DFT results

Crystal, Symmetry, Theory, Average volume per atom [Å³/atom]
CmIr2P2, "P4/nmm, #129", r2SCAN, 16
FeGa2Se3S, "P1, #1", r2SCAN, 24
Tl3Y(BO3)2, "P-3m1, #164", r2SCAN, 16
BaMn(SO4)2, "P321, #150", r²SCAN+U, 14
Ti2TaAl, Cmcm, r2SCAN, 17
CaPd3Sn2, "P6/mmm, #191", r2SCAN, 21
TiNb2Ge2, P4/mbm, r2SCAN, 16
CsBaMg2F7, P4/mmm, r2SCAN, 16
K4MgCl6, "R-3c, #167", r²SCAN+rVV10, 27
NaTl2UI8, "P2/m, #10", r²SCAN+U, 47
MgMnUO6, "P42nm, #102", r²SCAN+U, 11
Ba3Sr2Ca, Cmmm, r2SCAN, 58
MoNiRu, Cmcm, r2SCAN, 13
Cu3P2Se8, "P-3m1, #164", r²SCAN+rVV10, 24
TbH2I, R-3m, r²SCAN+rVV10, 18
NaAc5S8, "I-4, #82", r²SCAN+rVV10, 26
Co5Ir3, Cmmm, r2SCAN, 13
MnRhIrO6, "P-31c, #163", r²SCAN+U, 11
Cs2KAg2Br7, I4/mmm, r²SCAN+rVV10, 33
Rh2AuIn2, "P4/mbm, #127", r2SCAN, 18
CoPdPt2, "R-3m, #166", r2SCAN, 14
Rb2NaPaTe4, "P2/m, #10", r²SCAN+rVV10, 38
Mg6MnSe8, "Fm-3m, #225", r2SCAN, 21
TiPd3In, "C2/c, #15", r2SCAN, 16